Crystal & Space group & Method & Result \\
\hline
TlGeAsO4 & P21/m & r2SCAN+rVV10 & hole effective mass along b 1.3 m_0; hole effective mass at 2° from the a axis 2.7 m_0; m$_{h}$ at 2° to the (001) plane normal 5.6 m_0 \\
VFe4Au & F-43m & r2SCAN & N(E$_{F}$) 0.68 per eV per atom \\
SrCu(SeO$_{3}$)$_{2}$ & #15 & r2SCAN & energy separation to the next valence band of the same spin 0.00 eV \\
Nb$_{4}$WIr$_{5}$ & #123 & r2SCAN & CIE L* 80; CIELAB red-green coordinate a* -3; yellowness (b*) -3; CIELAB chroma C* 4 \\
Ca$_{2}$AgZn & #11 & r2SCAN & elastic stiffness C11 54.7 GPa; elastic stiffness C12 29.5 GPa; elastic stiffness C13 25.1 GPa; elastic stiffness C22 59.2 GPa; elastic stiffness C23 32.7 GPa; elastic stiffness C33 44.6 GPa \\
NbRh3Zn2 & Cmmm & r2SCAN & elastic stiffness C44 96.9 GPa; elastic stiffness C55 93.2 GPa; elastic stiffness C66 42.7 GPa \\
C$_{12}$H$_{14}$CoN$_{4}$O$_{5}$Se$_{2}$ & #2 & r2SCAN+rVV10 & elastic stiffness C24 -4.5 GPa; elastic stiffness C25 -1.1 GPa; elastic stiffness C26 1.7 GPa; elastic stiffness C34 1.8 GPa; elastic stiffness C35 -9.3 GPa; elastic stiffness C36 -0.3 GPa \\
KAcZn$_{2}$H$_{8}$ & #147 & r2SCAN & m*$_{DOS}$ (electrons) 3.2 m_0; N$_{C}$ (300 K) 1.4e+20 cm⁻³; energy offset of the second conduction band from the first 0.00 eV; m$_{h}$ 1.4 m_0; hole density-of-states effective mass 3.7 m_0; effective density of states at the valence band edge at 300 K 1.8e+20 cm⁻³ \\
CaTi(PO$_{4}$)$_{2}$ & #15 & r2SCAN & Ti 3d orbital occupancy per atom 1.9; barycentre of the filled part of the Ti 3d band referenced to the valence band edge E$_{v}$ -3.87 eV; P 3p orbital occupancy per atom 1.0; barycentre of the filled part of the P 3p band referenced to the valence band edge E$_{v}$ -4.95 eV; O 2p orbital occupancy per atom 5.0; barycentre of the filled part of the O 2p band referenced to the valence band edge E$_{v}$ -2.71 eV \\
C6H2O2Br4 & P21/c & r2SCAN with spin–orbit coupling & energy separation of the spin-split valence bands 0.00 meV; spin-splitting parameter α of the valence band 0.00 eV Å; spin splitting Δ$_{CB}$ 0.00 meV; SOC-induced spin-splitting parameter α (conduction band) 0.00 eV Å \\
La$_{4}$PTe$_{2}$Se & #10 & r2SCAN+rVV10 & ε$_{2}$ at 0.5 eV excluding the intraband (Drude) term 49; ε$_{2}$ at 0.75 eV excluding the intraband (Drude) term 22; ε$_{2}$ at 1 eV excluding the intraband (Drude) term 17; ε$_{2}$ at 1.25 eV excluding the intraband (Drude) term 6.3; ε$_{2}$ at 1.5 eV excluding the intraband (Drude) term 3.2; ε$_{2}$ at 2 eV excluding the intraband (Drude) term 1.9 \\
SrFe$_{5}$As$_{3}$ & #63 & r2SCAN & largest spin magnetic moment in an atom-centered sphere 2.88 Bohr magnetons; ΔE (lowest non-altermagnetic order minus lowest altermagnetic order) -27 meV per magnetic atom \\